Hf on Si's site near the interface of monoclinic HfO2(001) on amorphous SiO2 (2.6 Å into the amorphous SiO2 from interface 2, at a site bonded to 4 O) was studied in HSE (remark: one site in one model; includes a wider rearrangement of the stack; involves a charge at which the stack's own anions bond to each other; its depth differs with its charge; this method missed its lab check), where its trap level E_t(+2/0) above E_V of monoclinic HfO₂ equals 1.42 eV, its ε(+2/0) below the conduction band minimum of monoclinic HfO₂ equals 4.26 eV, its +2/0 CTL referenced to the VBM of amorphous SiO₂ equals 2.03 eV and its (+2/0) charge transition level below the CBM of amorphous SiO₂ equals 5.44 eV.

Ti_Hf in ferroelectric orthorhombic HfO₂ (charge +2, spin 1, about C1 symmetry, nucleus: Hf with 7 O at 2.09 to 2.21 Å, 2.17 Å from the atom with the most spin) was studied in PBEsol on HSE06 geometries (remark: a lower, rearranged state exists; the electron may be partly the host's own), where its N↑ − N↓ in the atom's Voronoi cell equals -0.010 electrons.

Within r2SCAN+rVV10, the band of the bend of OH bonded to Si (mixed with the Si-O stretch of OH bonded to Si; motion of the slab's own bonds; the lower in wavenumber of 2 such; one mode per cell) at the reacting site after the step O-SiMe3* + Sn(NMe2)4 → O-Sn(NMe2)3* + SiMe3(NMe2) (earlier: SiMe3(NMe2) binds at O-H and loses NMe2 as HNMe2) on alpha-cristobalite SiO₂ (101) surface carrying 4.9 × 10¹⁴ single silanols/cm² (cell covering 1.6 square nanometres) (remark: the product may have lower forms) is found to have a share of the assigned vibration in the band of 51 %.

The F_O–Zr_Al pair in alpha-Al₂O₃ (charge -1, spin 1/2, about C1 symmetry, nucleus: Zr with 5 O at 2.06 to 2.37 Å and 1 F at 2.11 Å, part of the defect and with the most spin) was studied in DD-PBE0 on HSE06 geometries, where its N↑ − N↓ in the atom's Voronoi cell equals 0.596 electrons.

Within transition-state theory with Eckart tunneling on ωB97M-V//ωB97X-D3(BJ), the gas-phase conversion of GeH₂(OH)₂ to GeH(OH)₃ via protonolysis by H₂O with release of H₂ (remark: this method missed its lab check on rates) is found to have a log10 k at 100 °C (high-pressure limit, k in cm³ molecule⁻¹ s⁻¹) of -34.2, a log10 k at 200 °C (high-pressure limit, k in cm³ molecule⁻¹ s⁻¹) of -30.0, a log10 k at 300 °C (high-pressure limit, k in cm³ molecule⁻¹ s⁻¹) of -27.2 and a log10 k at 400 °C (high-pressure limit, k in cm³ molecule⁻¹ s⁻¹) of -25.1.

the aqueous cleavage of the Hf-N bond of HfF3-NH2 (a cluster model of the oxidised surface of a nitride of Hf) by HCl (3 further explicit waters, etchant at 1 mol/L, its parts already together, a path on which the metal first binds the new group) was studied in B3LYP-D4/C-PCM (remark: this method missed its lab check; the metal has fewer neighbors than in many solids, so may react far more easily than its film; the metal may hold too few waters; ωB97M-V's barriers on metals are below measured ones), where its free energy difference at 25 °C between the two points that fix the ωB97M-V barrier (upper minus lower) equals 51.4 kJ/mol.

Within r²SCAN, Bi on Sn's site in rutile SnO2 (space group P42/mnm) (net spin 0 μB at charge +1 and 1 μB at charge 0) (remark: from an extrapolated curve; such values missed their lab check) is found to have an E(q = 0, R_eq of q = +1) − E(q = 0, R_eq of q = 0) of 0.74 eV and a mean number of phonons emitted (Huang–Rhys factor) on relaxing in charge state 0 from the charge +1 geometry of 13.

Within GGA-PBEsol, silicon diffusing along a symmetric Σ3 (112)[1-10] tilt boundary in FCC aluminum (remark: the same calculation in r2SCAN missed its lab check) is found to have an activation energy for diffusion along [1-10] (including any defect formation energy) of 0.75 eV, an activation energy for diffusion along [11-1] (including any defect formation energy) of 1.15 eV, an activation energy in the easiest direction minus the bulk value of -0.53 eV and an E_a,gb(min) − E_a,bulk + ΔE_seg of -0.69 eV.

Within LAK on r2SCAN geometries, an O atom (neighbours Ga at 1.81 Å (which has 4 O), Ga at 1.87 Å (4 O), Ga at 1.95 Å (5 O); 3.78 Å from the defect) at an O vacancy holding one H (charge -1; as H on metal; the missing O was bonded to 2 Ga and 1 Zn; nearest metals Zn at 1.8 Å, Ga at 1.8 Å, Ga at 2.4 Å, Ga at 3.0 Å and Ga at 3.2 Å) in amorphous ternary oxide containing gallium and zinc in a mole ratio of 2 to 1 (remark: such values missed their lab check; a learned potential made the glass; it may ionize in a larger cell; metals trap two of the electrons) is found to have a C_Q(¹⁷O) of 4.35 MHz and an asymmetry η_Q of the quadrupole coupling tensor of 0.69.

Within r²SCAN, an In atom (bonded to 7 O; to 6 O without the defect; 3.99 Å from the defect) at interstitial H (charge -1; as H on metal; nearest metals In at 1.8 Å, In at 1.9 Å, In at 2.9 Å, In at 3.2 Å and In at 3.3 Å) in amorphous ternary oxide containing indium and gallium in a mole ratio of 3 to 1 (remark: such values missed their lab check, which had only other elements; a learned potential made the glass; usually not the lowest form at this charge) is found to have a ¹¹⁵In NMR quadrupolar coupling parameter C_Q of -172 MHz and an asymmetry η_Q of the quadrupole coupling tensor of 0.46.

Within RPBE, a 3-atom Bi cluster on Ru(0001) covered by a full monolayer of H in fcc hollow sites (no reaction with the surface) (remark: the same calculation in r2SCAN+rVV10 missed its lab check) is found to have an E_upright/heaped − E_flat of 1.78 eV.

Within ωB97M-V//ωB97X-D3(BJ), the gas-phase dissociative electron attachment e⁻ + La(NCO)3 → La(NCO)2⁻ + NCO (remark: not checked against measurements) is found to have a thermochemical threshold E_th(0 K) of 3.90 eV.

monoclinic (P21/c) ZrO2 with Ba on 6.25% of the cation sites and W on 6.25% of the cation sites (stress-free, one quasi-random Zr28Ba2W2O64 cell) was studied in HSE06 on r2SCAN+rVV10 geometries (remark: not checked against measurements), where its highest occupied state relative to that of the ferroelectric Pca2_1 phase (anion alignment) equals 0.02 eV and its conduction band edge relative to that of the polar Pca21 phase, with levels aligned at the anions equals 0.14 eV.

Within r2SCAN on r2SCAN+rVV10 geometries, 2H-WS₂ (P63/mmc) with a substitutional Ru_W density of 7.7×10²⁰ cm⁻³ (4.17% of the W sublattice) (bulk van der Waals crystal, ordered neutral dopants, lattice fixed at undoped-host r2SCAN+rVV10 values, mm2 (C2v) site, without spin-orbit coupling) (remark: not checked against measurements; another form is close in energy, and other methods may prefer it; the valence band edge is ill-defined) is found to have a calculated mean energy of the Ru d level in the gap (above the valence band edge) of 1.12 eV, a calculated bottom of the Ru d level in the gap (above the valence band edge) of 0.920 eV, a calculated top of the Ru d level in the gap (above the valence band edge) of 1.27 eV, a filling of the Ru d level in the gap of 0.0 % and a share on Ru of the Ru d level in the gap of 35 %.

The etch step (*N)3SiF + HF(g) + HF(g) → (*N)2SiF2 + *NH + HF(g) (HF breaking the Si-N back bond, with a second HF as the proton's relay) on a-Si₃N₄ with coverages of 4.3 nm⁻² for F and 4.3 nm⁻² for NH (Si site with initial bond lengths Si-F 1.58 Å and Si-N 1.73, 1.77, 1.80 Å, breaking the 1.80 Å bond, 1.16 nm² cell) was studied in HSE06-D3(BJ)//r2SCAN+rVV10 (remark: not checked against measurements; its edge-sharing tetrahedra may be unusually reactive; one patch of a glass that a learned potential made; one site of one small amorphous model; the surface is metastable, as it has a lower form), where its reaction energy from separated reactants to separated products equals -1.91 eV, its ΔE (separated reactants → adsorbed products) equals -2.54 eV and its E_des of the gaseous product equals 0.63 eV.

perovskite BaTiO3 with 1 Bi for Ba and 1 Sc for Ti in 8 formula units (one quasi-random cell, stress-free, space group R3m, pseudocubic axes a ≤ b ≤ c) was studied in DFT-LDA (remark: not checked against measurements; includes local shifts around the defects), where its average polar displacement of Ti along a equals 0.095 Å, its site-averaged Ti polar displacement δ_b equals 0.095 Å and its avg. Ti polar shift ∥ c equals 0.095 Å.

the nitrogen vacancy with an added fluorine atom near the interface of Al₂O₃ deposited on Al₀.₂₅Ga₀.₇₅N(0001) (depth 4.0 Å in the Al₀.₂₅Ga₀.₇₅N, Ga-polar (0001) face against Al₂O₃, interface 1) was studied in TASK (remark: one site in one model; a metastable level in HSE06; the same calculation in HSE06 missed its lab check), where its E(+2/+1) − E_V, with E_V of Al₀.₂₅Ga₀.₇₅N equals 2.62 eV and its E(+1/0) − E_V, with E_V of Al₀.₂₅Ga₀.₇₅N equals 1.87 eV.

polar orthorhombic (Pca21) ZrO2 with Y on 3.12% of the cation sites and H on 1.56% of the anion sites (stress-free, one quasi-random Zr31YO63H cell) was studied in r2SCAN+rVV10, where its mean Bader charge on Y atoms equals 2.23 e, its mean Bader charge on Zr atoms equals 2.69 e, its mean Bader charge on O atoms equals -1.35 e and its mean Bader charge on H atoms equals -0.65 e.

Within transition-state theory with Eckart tunneling on r2SCAN-D4//ωB97X-D3(BJ), the gas-phase abstraction Ru(cymene)(chd) + CH3 → Ru(cyclo[CH2CHCHCHCHCH])(cymene) + CH4 (chd: 1,3-cyclohexadiene, cymene: p-cymene) (remark: not checked against measurements) is found to have a log10 k at 100 °C (high-pressure limit, k in cm³ molecule⁻¹ s⁻¹) of -15.7, a log10 k at 200 °C (high-pressure limit, k in cm³ molecule⁻¹ s⁻¹) of -15.3, a log10 k at 300 °C (high-pressure limit, k in cm³ molecule⁻¹ s⁻¹) of -15.0 and a log10 k at 400 °C (high-pressure limit, k in cm³ molecule⁻¹ s⁻¹) of -14.7.

Within r2SCAN+rVV10, the etch step (*Si)2(*SiH)SiF + HF(g) + H2O(g) → (*Si)(*SiH)SiF2 + *SiH + H2O(g) (HF breaking the Si-Si back bond, with H2O as the proton's relay; doped with P; P in place of a subsurface Si, two bonds from the site) on Si(100)-(2×1), with one H on each dimer atom (1.18 nm² cell) (remark: for very heavy doping, and the dopant's effect is uncertain by about 0.1 eV) is found to have a length of the newly formed Si–F bond in the product of 1.62 Å and a length of the newly formed Si–H bond in the product of 1.51 Å.

Within r²SCAN, a Zn atom (bonded to 4 O; 3.94 Å from the defect) at an O vacancy holding two H (charge 0; as two H on metals; the missing O was bonded to 4 Zn; nearest metals Zn at 1.7 Å, Zn at 2.0 Å, Zn at 2.1 Å, Zn at 2.6 Å and In at 3.1 Å) in amorphous ternary oxide containing indium and zinc in a mole ratio of 1 to 5 (remark: not checked against measurements; a learned potential made the glass; with the core hole its sign may differ) is found to have an initial-state ΔBE(Zn 1s) vs. the Zn mean in the defect-free film of -0.04 eV and an initial-state ΔBE(Zn 1s) vs. the same atom without the defect of 0.01 eV.

Within r2SCAN ΔSCF on r2SCAN+rVV10 geometries, a C atom (bonded to H, 2 C and Ru; C-C 1.42 to 1.43 Å, C-Ru 2.22 Å; one of 3 alike) of intact adsorbed Ru(EtCp)2 on bare RuAl (110) substrate (adsorption density 1.00 nm⁻²) (remark: not checked against measurements; partly dissociated, with a bond stretched by over 18%; at best metastable, as a reacted form is lower; a charge-transfer final state, so the main line may lie higher) is found to have a core-level C 1s binding-energy shift (relative to C bonded to H, 2 C and Ru in gaseous Ru(EtCp)2, a mean over 3 such atoms, after adding the adsorbate-free surface's work function) of -0.23 eV and a final-state (screening) part of the C 1s shift (relative to C bonded to H, 2 C and Ru in gaseous Ru(EtCp)2, a mean over 3 such atoms, after adding the adsorbate-free surface's work function) of -2.10 eV.

Within rev-vdW-DF2, solid Mn(C5H4tBu)2 (molecular solid crystallizing in P21/c, primitive cell containing 2 formula units) (remark: this method missed its lab check on differences between like compounds) is found to have a ZPE(gas) − ZPE(crystal) of -4.4 kJ/mol.

Within r2SCAN+rVV10, a neutral In atom on Si's site in P-capped Si(001)-2×1, clean (calculated in a cell of 2.36 square nanometers) (remark: its k-points omit Γ, so the gap may be too wide) is found to have a calculated gap of the thin slab with its surface states with In in the second atomic layer of 0.27 eV, a calculated gap of the thin slab with its surface states (with In in the third atomic layer (between the dimer rows)) of 0.08 eV, a calculated gap of the thin slab with its surface states (with In in the fourth atomic layer (between the dimer rows)) of 0.07 eV and a calculated gap of the thin slab with its surface states (with In in the fourth atomic layer (under a dimer row)) of 0.15 eV.

Within r2SCAN-D4/SMD//B3LYP-D4, the aqueous cleavage of the Al-O bond of [Al(OH)3-OSi(OH)3]⁻ (a cluster model of a silicate of Al) by water (3 extra explicit H2O, pure water, hydrolysis reaction) (remark: this method missed its lab check; the metal has fewer neighbors than in many solids, so may react far more easily than its film; the metal may hold too few waters; ωB97M-V's barriers on metals are below measured ones; forms with a further bridge, which can be much lower, were left out) is found to have an activation free energy at 25 °C (largest rise from the reactants or any earlier minimum) of 56.6 kJ/mol and a lg(k/s⁻¹) per bond from Eyring theory in pure H2O at 25 °C of 2.9.

Within r2SCAN ΔSCF on r2SCAN+rVV10 geometries, a Ta atom (bonded to 5 Cl, and to O of the surface) of intact adsorbed TaCl5 on hydroxylated monoclinic ZrO2(-111), with 4.5 bridging OH per nm² (coverage 0.75 per nm²) (remark: not checked against measurements; a bond of the surface opens; less sure for a transition metal in a compound) is found to have a tantalum 4f7/2 core-electron binding energy shift (ΔCEBE) from Ta bonded to 5 Cl in gaseous TaCl₅ of -2.57 eV, a Ta 4f7/2 CLS in the initial-state approximation, relative to Ta bonded to 5 Cl in an isolated TaCl₅ molecule of -1.35 eV and a core-hole screening part of the Ta 4f7/2 CLS relative to Ta coordinated to 5 Cl in an isolated TaCl₅ molecule of -1.22 eV.

the bimolecular gas-phase addition [Nb((CH₃)₃CN)(N(CH₃)₂)3] + Si₂H₆ → [Nb(SiH₃NC(CH₃)₃)(N(CH₃)₂)3(SiH₃)] was studied in ωB97X-D3(BJ), where its distance between the formerly bonded Si atoms in the product equals 4.22 Å, its residual Mayer bond order of the cleaved Si-Si bond in the product equals 0.00, its Nb-Si distance in the product (new bond) equals 2.61 Å, its Nb–Si Mayer bond order in the product (new bond) equals 0.97, its Si-N distance in the product (new bond) equals 1.73 Å and its Si–N Mayer bond order in the product (new bond) equals 0.98.

Within HSE, Se on P's site next to a vacancy of P in zinc-blende InP (space group F-43m) (charge +1, spin 1/2, about C1 symmetry, nucleus: P with 4 In at 2.54 to 2.57 Å, 6.46 Å from the atom with the most spin) (remark: this charge is never the stable one) is found to have a N↑ − N↓ in the atom's Voronoi cell of 0.061 electrons, a l = 0 projected spin population in the atom's PAW sphere of 0.007 electrons, a p-orbital spin population in the atom's PAW sphere of 0.029 electrons and a N_d↑ − N_d↓ in the atom's PAW sphere of 0.001 electrons.

The recoil ejection of N from the surface of bare GaN(10-10) slab (outward normal impulse on an outermost nitrogen atom bound to the surface via 3 gallium neighbors, 0.99 nm² simulation cell at 0 K) was studied in RPBE on r2SCAN geometries (remark: not checked against measurements), where its neutral N removal energy at frozen geometry equals 6.42 eV.

Within r²SCAN, an ordered alloy with germanium at a site fraction x = 1/8 on the gallium sublattice of GaAs (gallium arsenide) (space group F-43m) (neutral Ga₇GeAs₈ supercell, space group F-43m, (111)[11-2] shear, all other stress components relaxed) is found to have an elastic strain energy per atom at a shear strain of 1.4% of 0.4 meV atom⁻¹, an elastic strain energy per atom at a shear strain of 3.5% of 2.2 meV atom⁻¹, an elastic strain energy per atom at a shear strain of 7% of 8.1 meV atom⁻¹, an elastic strain energy per atom at a shear strain of 10.5% of 17.1 meV atom⁻¹, an elastic strain energy per atom at a shear strain of 14% of 29.3 meV atom⁻¹ and an elastic strain energy per atom at a shear strain of 17.5% of 44.7 meV atom⁻¹.

Within r2SCAN on r2SCAN+rVV10 geometries, an F atom (bonded to C, and to Ti of the surface; one of 2 alike) of intact adsorbed hexafluorobutadiene on pristine (101) facet of anatase TiO₂ (adsorption density 0.86 nm⁻²) (remark: at best metastable, as a reacted form is lower) is found to have a ground-state QTAIM charge of F of -0.67 e, an atoms-in-molecules (AIM) charge on F with the core vacancy present and its charge counted of 0.03 e and an increase in the adsorbate's Bader electron population with the core hole (an overestimate of the charge transfer) of 0.08.

The etch step (*Ge)3GeH + F(g) → (*Ge)3Ge• + HF(g) (F• taking H) on Ge(111), with one H on each top Ge atom (1.25 nm² cell) was studied in HSE06-D3(BJ)//r2SCAN+rVV10 (remark: not checked against measurements; a state is metallic, and so sensitive to the k-mesh; its electronic state is in doubt), where its ΔE (separated reactants → adsorbed products) equals -2.76 eV and its E_des of the gaseous product equals -0.02 eV.